Computed values

VRuAs (space group #62)
functional: r2SCAN meta-GGA
plasma frequency: 0.79 eV
Fermi-surface rms average of vF: 1.64 ×10⁵ m/s
bulk resistivity × electron mean free path: 137 ×10⁻¹⁶ Ω m²
lowest plasma frequency ωp: 0.74 eV
maximum plasma frequency: 0.85 eV
ρ × λ (best axis): 120 ×10⁻¹⁶ Ω m²

ScZrGe2 (space group #38)
functional: r2SCAN meta-GGA
CIELAB lightness L*: 74
CIE 1976 a* coordinate: 1
b*: 4
CIELAB chroma: 4

Sr(AsF6)2 (space group I-42d)
functional: r2SCAN meta-GGA
me*: 1.20 mₑ

Pb2AsAt (space group #166)
functional: r²SCAN+rVV10
Re(ε) at 633 nm: 27
imaginary part of the dielectric function at 633 nm: 26

Cs2TlTiOF5 (space group #107)
functional: r2SCAN meta-GGA
E_hull: 0.0 meV per atom
cohesive energy: 4.60 eV atom⁻¹
mass per unit volume: 5.32 g/cm3
formation energy E_f calculated with spin–orbit coupling (SOC): -3.047 eV atom⁻¹

C14H20FNOS (space group #4)
functional: r²SCAN+rVV10
E_form: -0.18 eV atom⁻¹

Mg2Au2In (space group #127)
functional: r2SCAN meta-GGA
Mg-site Vzz: 1.31 ×10²¹ V/m²
EFG asymmetry parameter η at the Mg site: 0.48
abs(CQ) for Mg: 6.31 MHz
highest zero-field quadrupole resonance frequency of the Mg nuclei: 1.82 MHz
In-site Vzz: 12.0 ×10²¹ V/m²
EFG asymmetry parameter η at the In site: 0.00

KAuNpS3 (space group #63)
functional: r²SCAN+rVV10
E_form: -1.38 eV atom⁻¹

C3H4BN2Cl3 (space group #2)
functional: r²SCAN+rVV10 shifted to the HSE06 gap
refractive index n (λ → ∞): 1.71
ion-clamped dielectric constant: 2.92
refractive index n (λ = 589 nm): 1.73
long-wavelength Δn: 0.159
birefringence Δn at 589 nm: 0.171
Abbe's number: 43

Sr2GdTaO6 (space group P21/c)
functional: r²SCAN shifted to the HSE06 gap
optical absorption edge at 1 μm⁻¹ (direct transitions only): 5.47 eV
calculated excess of the optical onset over the energy gap: 0.18 eV
optical absorption edge at 10 μm⁻¹ (direct transitions only): 5.93 eV
α_dir(589 nm): 0.00 per μm
limiting efficiency of a 0.5-micrometre-thick solar cell based on the direct absorption spectrum: 0.0 %

Pt2InGe2 (space group #12)
functional: r2SCAN meta-GGA
imaginary part of the interband dielectric function at 0.5 eV: 20
imaginary part of the interband dielectric function at 0.75 eV: 21
imaginary part of the interband dielectric function at 1 eV: 24
imaginary part of the interband dielectric function at 1.25 eV: 20
imaginary part of the interband dielectric function at 1.5 eV: 21
imaginary part of the interband dielectric function at 2 eV: 25

Sr7TiN6 (space group Pbcn)
functional: r2SCAN meta-GGA
effective mass of electrons along the crystallographic c axis: 0.46 mₑ
electron effective mass along b: 0.72 mₑ
me*[100]: 0.75 mₑ

Ca2VO4 (space group Pbam)
functional: r²SCAN+U
nearest-neighbour bond length d(V–O): 1.84 angstrom
nearest-neighbour bond length d(Ca–O): 2.32 angstrom

NdCrOS2 (space group C2/m)
functional: r²SCAN shifted to the HSE06 gap
refractive index n (λ → ∞): 2.79
ion-clamped dielectric constant: 7.78
refractive index n (λ = 589 nm): 3.35
long-wavelength Δn: 0.295
birefringence Δn at 589 nm: 0.646
optical absorption edge at 1 μm⁻¹ (direct transitions only): 2.03 eV

Sr2RhC2 (space group #164)
functional: r2SCAN meta-GGA
Rh 4d orbital occupancy per atom: 8.6
mean energy of the filled rhodium 4d states measured from the Fermi level: -2.69 eV
C 2p orbital occupancy per atom: 3.4
mean energy of the filled carbon 2p states measured from the Fermi level: -5.38 eV

Mn2NiN (space group #194)
functional: r2SCAN meta-GGA
imaginary part of the interband dielectric function at 0.5 eV: 70
imaginary part of the interband dielectric function at 0.75 eV: 56
imaginary part of the interband dielectric function at 1 eV: 37
imaginary part of the interband dielectric function at 1.25 eV: 28
imaginary part of the interband dielectric function at 1.5 eV: 24
imaginary part of the interband dielectric function at 2 eV: 21